Simulation summary

r2SCAN+rVV10 gives Be-doped wurtzite ZnO with Be on 8.33% of cation sites (stress-free, one quasi-random Zn44Be4O48 cell, uniform polarization reversal through the layered hexagonal structure) an average anion displacement during polarization switching, measured against the cations of 1.234 angstrom and a Z* of an anion averaged over its travel of -1.99 e.
r2SCAN+rVV10 gives polar o-HfO2 with 3.12% of the cations replaced by Sr and 1.56% of the O sites left vacant as compensation ((111) film at +2% biaxial strain, one quasi-random Hf31SrO63 cell, uniform polarization reversal with the polar and spacer layers swapping roles) an average anion displacement during polarization switching, measured against the cations of 0.505 angstrom and a Z* of an anion averaged over its travel of -1.94 e.
r2SCAN+rVV10 gives wurtzite GaN with Lu on 8.33% of the cation sites ((0001) film at -1% biaxial strain, one quasi-random Ga44Lu4N48 cell, uniform polarization reversal through the layered hexagonal structure) an average anion displacement during polarization switching, measured against the cations of 1.301 angstrom and a Z* of an anion averaged over its travel of -2.94 e.
r2SCAN+rVV10 gives Mo-doped polar orthorhombic (Pca2_1) ZrO2 with Mo on 12.5% of the cation sites and compensating vacancies on 6.25% of the cation sites (stress-free, one quasi-random Zr26Mo4O64 cell, uniform polarization reversal with oxygen crossing the cation planes, through Pbcm) an average anion displacement during polarization switching, measured against the cations of 0.886 angstrom and a Z* of an anion averaged over its travel of -1.98 e.
r2SCAN+rVV10 gives polar orthorhombic (Pca21) HfO2 with Ti on 6.25% of the cation sites ((111) film at +1% biaxial strain, one quasi-random Hf30Ti2O64 cell, uniform polarization reversal with oxygen crossing the cation planes, through Pbcm) an average anion displacement during polarization switching, measured against the cations of 0.720 angstrom and a Z* of an anion averaged over its travel of -2.04 e.
r2SCAN+rVV10 gives polar orthorhombic (Pca21) Hf0.5Zr0.5O2 with Ge on 6.25% of the cation sites ((001) film at +1% biaxial strain, one quasi-random Hf15Zr15Ge2O64 cell, uniform polarization reversal with the polar and spacer layers swapping roles) an average anion displacement during polarization switching, measured against the cations of 0.447 angstrom and a Z* of an anion averaged over its travel of -1.89 e.
r2SCAN+rVV10 gives polar o-Hf0.5Zr0.5O2 with 3.12% of the cations replaced by Zn and 1.56% of the O sites left vacant as compensation (stress-free, one quasi-random Zr16Hf15ZnO63 cell, uniform polarization reversal with oxygen crossing the cation planes, through Pbcm) an average anion displacement during polarization switching, measured against the cations of 0.706 angstrom and a Z* of an anion averaged over its travel of -2.01 e.
r2SCAN+rVV10 gives polar o-Hf0.5Zr0.5O2 with 18.8% of the cations replaced by Fe and 4.69% of the O sites left vacant as compensation (stress-free, one quasi-random Hf13Zr13Fe6O61 cell, uniform polarization reversal through the tetragonal structure) (remark: an electronic state is unsure; the tetragonal structure is no minimum here, so the path may pass by others) an average anion displacement during polarization switching, measured against the cations of 0.483 angstrom and a Z* of an anion averaged over its travel of -1.94 e.
r2SCAN+rVV10 predicts that Y–Sc co-doped polar o-phase Hf0.5Zr0.5O2 (Pca2_1) with Y on 3.12% and Sc on 3.12% of cation sites, compensated by vacancies on 1.56% of O sites (stress-free, one quasi-random Hf15Zr15YScO63 cell, uniform polarization reversal through the tetragonal structure) has an average anion displacement during polarization switching, measured against the cations of 0.542 angstrom and a Z* of an anion averaged over its travel of -1.96 e.
r2SCAN+rVV10 gives polar o-HfO2 with 6.25% of the cations replaced by Al and 1.56% of the O sites left vacant as compensation ((001) film at -3% biaxial strain, one quasi-random Hf30Al2O63 cell, uniform polarization reversal through the tetragonal structure) an average anion displacement during polarization switching, measured against the cations of 0.529 angstrom and a Z* of an anion averaged over its travel of -2.06 e.
r2SCAN+rVV10 predicts that polar o-Hf0.5Zr0.5O2 with 6.25% of the cations replaced by Ga and 1.56% of the O sites left vacant as compensation ((111) film at +1% biaxial strain, one quasi-random Hf15Zr15Ga2O63 cell, uniform polarization reversal with the polar and spacer layers swapping roles) has an average anion displacement during polarization switching, measured against the cations of 0.467 angstrom and a Z* of an anion averaged over its travel of -1.95 e.
r2SCAN+rVV10 predicts that polar orthorhombic (Pca21) HfO2 with Ti on 18.8% of the cation sites (stress-free, one quasi-random Hf26Ti6O64 cell, uniform polarization reversal with oxygen crossing the cation planes, through Pbcm) has an average anion displacement during polarization switching, measured against the cations of 0.700 angstrom and a Z* of an anion averaged over its travel of -2.03 e.
r2SCAN+rVV10 predicts that polar orthorhombic (Pca21) ZrO2 with Ce on 6.25% of the cation sites ((111) film at 0% biaxial strain, one quasi-random Zr30Ce2O64 cell, uniform polarization reversal through the tetragonal structure) has an average anion displacement during polarization switching, measured against the cations of 0.558 angstrom and a Z* of an anion averaged over its travel of -1.96 e.
r2SCAN+rVV10 gives polar orthorhombic (Pca21) Hf0.5Zr0.5O2 with Ce on 6.25% of the cation sites ((001) film at +2% biaxial strain, one quasi-random Hf15Zr15Ce2O64 cell, uniform polarization reversal with the polar and spacer layers swapping roles) an average anion displacement during polarization switching, measured against the cations of 0.512 angstrom and a Z* of an anion averaged over its travel of -1.86 e.
r2SCAN+rVV10 predicts that polar o-phase HfO2:Ce (12.5% of cations) with the Ce atoms clustered on neighbouring sites (stress-free, Hf28Ce4O64 cell, uniform polarization reversal through the tetragonal structure) has an average anion displacement during polarization switching, measured against the cations of 0.534 angstrom and a Z* of an anion averaged over its travel of -1.93 e.
r2SCAN+rVV10 predicts that Mo-doped polar orthorhombic (Pca2_1) HfO2 with Mo on 6.25% of the cation sites and compensating vacancies on 3.12% of the cation sites (stress-free, one quasi-random Hf29Mo2O64 cell, uniform polarization reversal with the polar and spacer layers swapping roles) has an average anion displacement during polarization switching, measured against the cations of 0.589 angstrom and a Z* of an anion averaged over its travel of -1.96 e.